| crystal | space group | case | theory | result |
|---|---|---|---|---|
| Mg$_{6}$SO$_{3}$Se$_{2}$ | P1 | (100) plane strained biaxially by +3% | SevenNet-0 (machine-learned potential) | E$_{strain}$ 12.22 meV/atom; mean biaxial stress (tension positive) 3.528 GPa |
| CoPt3 | Pm-3m | +3.6% shear strain between [110] and [001] | MEAM (force field) | E$_{strain}$ 5.410 meV/atom; τ 3.361 GPa |
| Cd$_{4}$Zn$_{2}$Se$_{2}$Te$_{3}$S | P1 | +2% (100) biaxial strain, out-of-plane dimension fixed | PBEsol | E$_{strain}$ 7.853 meV/atom; mean biaxial stress (tension positive) 2.139 GPa |
| In4AlSb3P2 | Cm | -0.5% biaxial strain in the (001) plane | r2SCAN | E$_{strain}$ 0.393 meV/atom; mean biaxial stress (tension positive) -0.426 GPa |
| NaYIn2Br6 | R3 | +5.4% shear strain between [0001] and [11-20] | PET-MAD-S 1.6 (machine-learned potential) | E$_{strain}$ 2.356 meV/atom; τ 0.385 GPa |
| Ag$_{2}$HgGeTe$_{4}$ | I$\bar{4}$ | (001) plane strained biaxially by -1.5% | r2SCAN+D3(BJ)+SOC | E$_{strain}$ 1.713 meV/atom; mean biaxial stress (tension positive) -0.589 GPa |
| MgZn4Se3Te2 | R3m | -2% biaxial strain in the (0001) plane | LDA | E$_{strain}$ 7.255 meV/atom; mean biaxial stress (tension positive) -2.403 GPa |
| ordered Ga$_{0.5}$Al$_{0.5}$N | R3m | ε = +1% along [11$\bar{2}$0], all other strain components zero | PBEsol | E$_{strain}$ 1.228 meV/atom; uniaxial stress (tension positive) 3.729 GPa |
| chalcopyrite CuGaSe2 | I-42d | +2.25% biaxial strain in the (110) plane | optB88-vdW | E$_{strain}$ 7.840 meV/atom; mean biaxial stress (tension positive) 2.449 GPa |
| AgIn$_{3}$Sb$_{2}$Te$_{2}$ | P$\bar{4}$m2 | (001) plane strained biaxially by +3% | BLYP | E$_{strain}$ 8.273 meV/atom; mean biaxial stress (tension positive) 1.105 GPa |
| CaZn$_{2}$P$_{2}$ | P$\bar{3}$m1 | ε = +4.5% along [11$\bar{2}$0], all other strain components zero | optB88-vdW | E$_{strain}$ 16.15 meV/atom; uniaxial stress (tension positive) 5.507 GPa |
| cubic BaSi$_{2}$ | - | +2.4% (001) biaxial strain, out-of-plane dimension fixed | PBEsol | E$_{strain}$ 10.85 meV/atom; mean biaxial stress (tension positive) 2.823 GPa |